Formula, System, Theory, Remark, Result
clean (110) surface of tungsten, "reaction [C2H3O2]* + AlMe3 → Me* + [C2H3O2]AlMe2* (AlMe3 = trimethylaluminium) at a full inhibitor layer of acetic acid (bound by AcOH → C2H3O2* + ½ H2; 7.4 per nm²), 1.48 nm² cell, gas at 10 Pa", transition-state theory on rev-vdW-DF2//r2SCAN+rVV10, "not checked against measurements; from a constrained structure, not a true saddle; the product can fall back, so it assumes a further step that takes 1 s; the top may be a constrained point on the way into the layer; with estimated vibrations", "log10 of the net rate per site in s⁻¹ at 150 °C, for this reaction in the absence of competing ones -24.2; log10 of the net rate per site in s⁻¹ at 250 °C, for this reaction in the absence of competing ones -22.5; log10 of the net rate per site in s⁻¹ at 350 °C, for this reaction in the absence of competing ones -21.3"
amorphous SiO2 with 4.1 OH per nm², "reaction Mo(CO)6 → Mo(CO)5* + CO at a full inhibitor layer of CF3COOH (bound by CF3COOH + OH* → C2O2F3* + H2O; 3.4 per nm²), 1.45 nm² cell, gas at 10 Pa", transition-state theory on r2SCAN+rVV10, not checked against measurements; an unconfirmed saddle; one patch of a glass that a learned potential made; the slab has a lower form; with estimated vibrations, "log10 of the net rate per site in s⁻¹ at 150 °C, for this reaction in the absence of competing ones -14.0; log10 of the net rate per site in s⁻¹ at 250 °C, for this reaction in the absence of competing ones -11.4; log10 of the net rate per site in s⁻¹ at 350 °C, for this reaction in the absence of competing ones -9.6"
a-Si3N4 slab terminated by NH2 (4.3 nm⁻²) and NH (4.3 nm⁻²), "reaction [C2F3O2]* + MoO2Cl2 → Cl* + [C2F3O2]MoO2Cl at a full inhibitor layer of CF3COOH (bound by CF3COOH + NH2* → C2O2F3* + NH3; 3.4 per nm²), less one molecule per cell,, 1.16 nm² cell, gas at 10 Pa", transition-state theory on r2SCAN+rVV10, not checked against measurements; its edge-sharing tetrahedra may be unusually reactive; one patch of a glass that a learned potential made; the slab has a lower form; with estimated vibrations, "log10 of the net rate per site in s⁻¹ at 250 °C, for this reaction in the absence of competing ones -10.8; log10 of the net rate per site in s⁻¹ at 400 °C, for this reaction in the absence of competing ones -8.6; log10 of the net rate per site in s⁻¹ at 550 °C, for this reaction in the absence of competing ones -7.1"
pristine C54-TiSi2(001), "reaction [C4H10O3P]* + Ru(tmm)(CO)3 → [C4H10O3P]Ru(tmm)(CO)2* + CO (Ru(tmm)(CO)3 = tricarbonyl(trimethylenemethane)ruthenium) at a full inhibitor layer of butylphosphonic acid (bound by BuPO3H2 → PC4H10O3* + H*; 3.8 per nm²), less one molecule per cell,, 1.57 nm² cell, gas at 10 Pa", transition-state theory on optB88-vdW//r2SCAN+rVV10, not checked against measurements; an unconfirmed saddle; the slab has a lower form; with estimated vibrations, "log10 of the net rate per site in s⁻¹ at 150 °C, for this reaction in the absence of competing ones -12.5; log10 of the net rate per site in s⁻¹ at 250 °C, for this reaction in the absence of competing ones -10.6; log10 of the net rate per site in s⁻¹ at 350 °C, for this reaction in the absence of competing ones -9.2"
clean (0001) surface of ruthenium, "reaction [C4H9S]* + Hf(NEtMe)4 → NEtMe* + [C4H9S]Hf(NEtMe)3 (Hf(NEtMe)4 = tetrakis(ethylmethylamido)hafnium) at a full inhibitor layer of butanethiol (bound by BuSH → C4H9S* + ½ H2; 5.7 per nm²), 1.57 nm² cell, gas at 10 Pa", transition-state theory on rev-vdW-DF2//r2SCAN+rVV10, "not checked against measurements; a surface atom is drawn up, over an unknown barrier; an inhibitor lifts off the surface, over an unknown barrier; from a constrained structure, not a true saddle; the final products' energy is unknown; with estimated vibrations", "log10 of the net rate per site in s⁻¹ at 150 °C, for this reaction in the absence of competing ones -95.4; log10 of the net rate per site in s⁻¹ at 250 °C, for this reaction in the absence of competing ones -78.5; log10 of the net rate per site in s⁻¹ at 350 °C, for this reaction in the absence of competing ones -67.0"
bare Co(0001), "reaction Mo(MeCp)(CO)2(NO) → C8H6MoNO3* + H* (by C-H scission; Mo(MeCp)(CO)2(NO) = dicarbonyl(methylcyclopentadienyl)(nitrosyl)molybdenum), 0.84 nm² cell, gas at 10 Pa", transition-state theory on r2SCAN+rVV10, this method missed its lab check on sticking probabilities; assumes that the H is carried off; other bonds change too; with estimated vibrations, "log10 of the net rate per site in s⁻¹ at 150 °C, for this reaction in the absence of competing ones -1.9; log10 of the net rate per site in s⁻¹ at 250 °C, for this reaction in the absence of competing ones 1.0; log10 of the net rate per site in s⁻¹ at 350 °C, for this reaction in the absence of competing ones 2.9; log10 of the net rate per site in s⁻¹ at 450 °C, for this reaction in the absence of competing ones 3.9"
a-HfO2 with a surface OH coverage of 6.7 per nm², "reaction [C4H4N]* + HfCp(NMe2)3 → NMe2* + [C4H4N]Hf(C5H5)(NMe2)2 (HfCp(NMe2)3 = (cyclopentadienyl)tris(dimethylamido)hafnium) at a full inhibitor layer of pyrrole (bound by pyrrole + OH* → C4H4N* + H2O; 3.3 per nm²), 1.19 nm² cell, gas at 10 Pa", transition-state theory on rev-vdW-DF2//r2SCAN+rVV10, not checked against measurements; an unconfirmed saddle; one patch of a glass that a learned potential made; with estimated vibrations, "log10 of the net rate per site in s⁻¹ at 150 °C, for this reaction in the absence of competing ones -13.6; log10 of the net rate per site in s⁻¹ at 250 °C, for this reaction in the absence of competing ones -12.1; log10 of the net rate per site in s⁻¹ at 350 °C, for this reaction in the absence of competing ones -11.1"
"Co native oxide surface model: wurtzite CoO(0001), 5.7 OH/nm², all bridging", "reaction O-H* + Ru(EtCp)2 → O-Ru(EtCp)* + EtCpH (Ru(EtCp)2 = bis(ethylcyclopentadienyl)ruthenium) at a full inhibitor layer of butanethiol (bound by BuSH + OH* → C4H9S* + H2O; 5.7 per nm²), less one molecule per cell,, 1.40 nm² cell, gas at 10 Pa", transition-state theory on r2SCAN+rVV10, "not checked against measurements; a structure isn't fully relaxed; from a constrained structure, not a true saddle; the final products' energy is unknown; with estimated vibrations", "log10 of the net rate per site in s⁻¹ at 150 °C, for this reaction in the absence of competing ones -68.6; log10 of the net rate per site in s⁻¹ at 250 °C, for this reaction in the absence of competing ones -55.7; log10 of the net rate per site in s⁻¹ at 350 °C, for this reaction in the absence of competing ones -46.9"
a-TiO2 with a surface OH coverage of 4.1 per nm², "reaction Hf(NO3)4 → Hf(NO3)3* + NO3*, 1.46 nm² cell, gas at 10 Pa", transition-state theory on optB88-vdW//r2SCAN+rVV10, "r2SCAN+rVV10 missed its lab check on sticking probabilities; a lower path may exist; one patch of a glass that a learned potential made; the product can fall back, so it assumes a further step that takes 1 s", "log10 of the net rate per site in s⁻¹ at 150 °C, for this reaction in the absence of competing ones -0.5; log10 of the net rate per site in s⁻¹ at 250 °C, for this reaction in the absence of competing ones -1.1; log10 of the net rate per site in s⁻¹ at 350 °C, for this reaction in the absence of competing ones -3.5; log10 of the net rate per site in s⁻¹ at 450 °C, for this reaction in the absence of competing ones -5.2"
clean (111) surface of copper, "reaction HfCp(NMe2)3 → Hf(C5H5)(NMe2)2* + NMe2* (HfCp(NMe2)3 = (cyclopentadienyl)tris(dimethylamido)hafnium) at a full inhibitor layer of methanesulfonic acid (bound by MeSO3H → CH3SO3* + ½ H2; 5.4 per nm²), 1.48 nm² cell, gas at 10 Pa", transition-state theory on rev-vdW-DF2//r2SCAN+rVV10, "not checked against measurements; a lower path may exist; a surface atom is drawn up, over an unknown barrier; an inhibitor lifts off the surface, over an unknown barrier; an unconfirmed saddle; includes a rearrangement of the surface; the inhibitors move aside, over an unknown barrier; the product can fall back, so it assumes a further step that takes 1 s; the reference layer relaxed to a lower form; with estimated vibrations", "log10 of the net rate per site in s⁻¹ at 150 °C, for this reaction in the absence of competing ones -21.3; log10 of the net rate per site in s⁻¹ at 250 °C, for this reaction in the absence of competing ones -20.5; log10 of the net rate per site in s⁻¹ at 350 °C, for this reaction in the absence of competing ones -20.0"
pristine TiN(100), "reaction Ru(EtCp)(dmpd) → Ru(EtCp)* + dmpd* (Ru(EtCp)(dmpd) = (2,4-dimethylpentadienyl)(ethylcyclopentadienyl)ruthenium) at a full inhibitor layer of aniline (bound by aniline → C6H6N* + ½ H2; 4.5 per nm²), 1.78 nm² cell, gas at 10 Pa", transition-state theory on r2SCAN+rVV10, "not checked against measurements; a surface atom is drawn up, over an unknown barrier; from a constrained structure, not a true saddle; its electronic state is in doubt; the final products' energy is unknown; with estimated vibrations", "log10 of the net rate per site in s⁻¹ at 150 °C, for this reaction in the absence of competing ones -71.4; log10 of the net rate per site in s⁻¹ at 250 °C, for this reaction in the absence of competing ones -58.1; log10 of the net rate per site in s⁻¹ at 350 °C, for this reaction in the absence of competing ones -49.0"
a-Al2O3 with a surface OH coverage of 7.2 per nm², "reaction O-[C4H12NSi]* + MoF6 → O-MoF5* + [C4H12NSi]F at a full inhibitor layer of bis(dimethylamino)dimethylsilane (bound by SiMe2(NMe2)2 + H* → SiC4H12N* + C2H7N; 1.8 per nm²), less one molecule per cell,, 1.11 nm² cell, gas at 10 Pa", transition-state theory on HSE06-D3(BJ)//r2SCAN+rVV10, "not checked against measurements; from a constrained structure, not a true saddle; one patch of a glass that a learned potential made; other bonds change too; the slab has a lower form; with estimated vibrations", "log10 of the net rate per site in s⁻¹ at 250 °C, for this reaction in the absence of competing ones -1.7; log10 of the net rate per site in s⁻¹ at 400 °C, for this reaction in the absence of competing ones -1.5; log10 of the net rate per site in s⁻¹ at 550 °C, for this reaction in the absence of competing ones -1.4"
(110)-oriented silicon terminated with one hydrogen per topmost surface atom, "reaction Si-H* + PH2(tBu) → Si-PH2* + isobutane (PH2(tBu) = (tert-butyl)phosphine), 1.25 nm² cell, gas at 10 Pa", transition-state theory on optB88-vdW//r2SCAN+rVV10, "r2SCAN+rVV10 missed its lab check on sticking probabilities; from a constrained structure, not a true saddle; with estimated vibrations", "log10 of the net rate per site in s⁻¹ at 150 °C, for this reaction in the absence of competing ones -35.6; log10 of the net rate per site in s⁻¹ at 250 °C, for this reaction in the absence of competing ones -28.8; log10 of the net rate per site in s⁻¹ at 350 °C, for this reaction in the absence of competing ones -24.2; log10 of the net rate per site in s⁻¹ at 450 °C, for this reaction in the absence of competing ones -20.8"
amorphous MoO3 with 4.1 × 10¹⁴ OH/cm² (model of Mo native oxide), "reaction C3H9OSi* + H* → C3H10OSi at a full inhibitor layer of (dimethylamino)trimethylsilane (bound by SiMe3(NMe2) + H* → SiC3H9* + C2H7N; 2.7 per nm²), 1.46 nm² cell", transition-state theory on r2SCAN+rVV10, "this method missed its lab check on layers' densities and losses; an approximate top, which may be no true saddle; one patch of a glass that a learned potential made; the loss may only thin the layer; with estimated vibrations", "log10 of the net rate per site in s⁻¹ at 150 °C, for this reaction in the absence of competing ones 0.0; log10 of the net rate per site in s⁻¹ at 250 °C, for this reaction in the absence of competing ones 2.6; log10 of the net rate per site in s⁻¹ at 350 °C, for this reaction in the absence of competing ones 4.3; log10 of the net rate per site in s⁻¹ at 450 °C, for this reaction in the absence of competing ones 5.6"
clean (110) surface of molybdenum, "reaction MoO2Cl2 → MoO2Cl2* (between the inhibitors) at a full inhibitor layer of butylamine (bound by BuNH2 → C4H10N* + ½ H2; 5.9 per nm²), 1.54 nm² cell, gas at 10 Pa", transition-state theory on r2SCAN+rVV10, "not checked against measurements; from a constrained structure, not a true saddle; the adsorbed precursor is ionized, so this holds only at about one per cell; the inhibitors move aside, over an unknown barrier; the top may be a constrained point on the way into the layer; with estimated vibrations", "log10 of the net rate per site in s⁻¹ at 250 °C, for this reaction in the absence of competing ones -13.9; log10 of the net rate per site in s⁻¹ at 400 °C, for this reaction in the absence of competing ones -10.9; log10 of the net rate per site in s⁻¹ at 550 °C, for this reaction in the absence of competing ones -8.9"
amorphous Ta2O5 with 4.7 OH per nm², "reaction [C5H7O2]* + Ru(tmm)(CO)3 → [C5H7O2]Ru(tmm)(CO)2* + CO (Ru(tmm)(CO)3 = tricarbonyl(trimethylenemethane)ruthenium) at a full inhibitor layer of acetylacetone (enol) (bound by Hacac + OH* → C5H7O2* + H2O; 3.1 per nm²), less one molecule per cell,, 1.27 nm² cell, gas at 10 Pa", transition-state theory on r2SCAN+rVV10, not checked against measurements; one patch of a glass that a learned potential made; the slab has a lower form; with estimated vibrations, "log10 of the net rate per site in s⁻¹ at 150 °C, for this reaction in the absence of competing ones -11.8; log10 of the net rate per site in s⁻¹ at 250 °C, for this reaction in the absence of competing ones -9.5; log10 of the net rate per site in s⁻¹ at 350 °C, for this reaction in the absence of competing ones -7.9"